| Crystal | Space group | Case | Functional | Remark | Result |
|---|---|---|---|---|---|
| Sb2Se3 | Pnma | - | r2SCAN+D3(BJ) | - | reciprocal of the direction-averaged inverse hole effective mass 0.425 m_e |
| InAl3Sb3As | R3m | - | GGA-PBEsol | - | reciprocal of the direction-averaged inverse hole effective mass 0.148 m_e; GH 27.94 GPa; Young's modulus (Voigt–Reuss–Hill average) 71.57 GPa; highest zone-center phonon frequency of the computed cell 329.9 cm-1; ΔE_mix vs. P-43m In4Sb3As and P-43m Al4Sb3As 6.070 meV atom⁻¹; HV (empirical estimate) 4.220 GPa |
| SnSeS | P1 | sheet, 2 layers | PBE+D3(BJ) | - | reciprocal of the direction-averaged inverse hole effective mass 0.436 m_e |
| VAsO5 | Pmn21 | - | PBE+D3(BJ) | doubtful | reciprocal of the direction-averaged inverse hole effective mass 4.342 m_e |
| SnCe2SiO8 | I-4m2 | - | GGA-PBE | doubtful | reciprocal of the direction-averaged inverse hole effective mass 3.015 m_e |
| SnHfGeSiO8 | C2 | - | DFT-LDA | doubtful | reciprocal of the direction-averaged inverse hole effective mass 5.525 m_e |
| Sb2SeSI2 | Pmc21 | - | PBE+D3(BJ) | doubtful | reciprocal of the direction-averaged inverse hole effective mass 0.743 m_e |
| In3Al2ScN6 | C2/m | - | GGA-PBEsol | - | reciprocal of the direction-averaged inverse hole effective mass 0.515 m_e; GH 123.6 GPa; Young's modulus (Voigt–Reuss–Hill average) 309.6 GPa |
| NbLi3Te2S2 | Cmm2 | - | GGA-PBEsol | - | reciprocal of the direction-averaged inverse hole effective mass 1.139 m_e; GH 5.04 GPa; Young's modulus (Voigt–Reuss–Hill average) 13.03 GPa; highest zone-center phonon frequency of the computed cell 468.7 cm-1; ΔE_mix vs. P-43m Li3NbS4 and P-43m Li3NbTe4 -8.608 meV atom⁻¹; ν (Hill average) 0.294 |
| 3R-MoSSe | - | 2D slab, layer count 1 | DFT-LDA | doubtful | reciprocal of the direction-averaged inverse hole effective mass 0.681 m_e |
| InAlN2 | Cm | - | PBE+D3(BJ) | doubtful | reciprocal of the direction-averaged inverse hole effective mass 0.494 m_e |
| Sn3PtSe4S4 | C2/m | - | WC | doubtful: the gap is so narrow that the bands may be inverted | reciprocal of the direction-averaged inverse hole effective mass 0.823 m_e |
| ZrHfLaNaO6 | Cm | - | mBJ | doubtful | reciprocal of the direction-averaged inverse hole effective mass 2.232 m_e |
| SnBiSbTe4 | R3m | - | r2SCAN+rVV10 | - | reciprocal of the direction-averaged inverse hole effective mass 0.065 m_e |
| WMoTe4 | Pmma | sheet, 1 layer | vdW-DF | - | reciprocal of the direction-averaged inverse hole effective mass 0.560 m_e |
| Ti3SiC4 | P-43m | - | GGA-PBEsol | - | reciprocal of the direction-averaged inverse hole effective mass 1.240 m_e; GH 47.09 GPa; Young's modulus (Voigt–Reuss–Hill average) 129.9 GPa; highest zone-center phonon frequency of the computed cell 721.5 cm-1; ΔE_mix vs. F-43m SiC and F-43m TiC 130.7 meV atom⁻¹; ν (Hill average) 0.379 |
| Sn3Si5 | P-43m | - | GGA-PBE | - | reciprocal of the direction-averaged inverse hole effective mass 0.128 m_e; highest zone-center phonon frequency of the computed cell 410.9 cm-1; enthalpy of mixing ΔH_mix with respect to pure Fd-3m silicon and Fd-3m tin 147.5 meV atom⁻¹ |
| NaH3SeO5 | Cc | - | r2SCAN meta-GGA | doubtful: two programs disagree under PBEsol | reciprocal of the direction-averaged inverse hole effective mass 6.313 m_e |
| Ga2ZnS4 | R-3m | 2D slab, 2-layer stack | DFT-LDA | - | reciprocal of the direction-averaged inverse hole effective mass 0.565 m_e |
| In9Ga3Se9Te2S | P31m | - | PBE+D3(BJ) | doubtful: the gap is so narrow that the bands may be inverted | reciprocal of the direction-averaged inverse hole effective mass 0.111 m_e |
| K2AgVS4 | Fddd | - | GGA-PBE | - | reciprocal of the direction-averaged inverse hole effective mass 1.312 m_e |
| ZnInSiN3 | Cc | - | GGA-PBEsol | - | reciprocal of the direction-averaged inverse hole effective mass 0.803 m_e |
| beta-TeO2 | Pbca | 2D slab, layer count 1 | PBEsol+D3(BJ) | - | reciprocal of the direction-averaged inverse hole effective mass 0.675 m_e |
| CdHgZn2S4 | Pm | - | GGA-PBEsol | - | reciprocal of the direction-averaged inverse hole effective mass 0.256 m_e; GH 23.17 GPa; Young's modulus (Voigt–Reuss–Hill average) 62.34 GPa |
| GaIn3Se4 | Pm | 2D slab, layer count 1 | PBE+D3(BJ) | doubtful | reciprocal of the direction-averaged inverse hole effective mass 7.047 m_e |
| Na2Rb3CsO6 | Pmm2 | - | GGA-PBEsol | - | reciprocal of the direction-averaged inverse hole effective mass 4.599 m_e |
| TiSnSrBaO6 | Pmm2 | - | LAK | doubtful | reciprocal of the direction-averaged inverse hole effective mass 1.171 m_e |
| CdZnBa2O2Se2 | Pm | - | r2SCAN meta-GGA | - | reciprocal of the direction-averaged inverse hole effective mass 0.556 m_e |
| Zn2HgCd3Te6 | P1 | - | GGA-PBEsol | - | reciprocal of the direction-averaged inverse hole effective mass 0.113 m_e; ΔE_mix vs. Cc Cd2ZnTe3 and Cc Hg2ZnTe3 0.946 meV atom⁻¹ |
| WMoO6 | Pmn21 | sheet, 1 layer | rev-vdW-DF2 | - | reciprocal of the direction-averaged inverse hole effective mass 1.200 m_e |
| Zn2HfGeO6 | R3 | - | GGA-PBEsol | - | reciprocal of the direction-averaged inverse hole effective mass 3.441 m_e; GH 94.95 GPa; Young's modulus (Voigt–Reuss–Hill average) 247.9 GPa; highest zone-center phonon frequency of the computed cell 750.9 cm-1; ΔE_mix vs. R3c ZnHfO3 and R3c ZnGeO3 -7.609 meV atom⁻¹; ν (Hill average) 0.305 |
| Zr2AsP3S12 | Pm | - | GGA-PBE | doubtful | reciprocal of the direction-averaged inverse hole effective mass 0.883 m_e |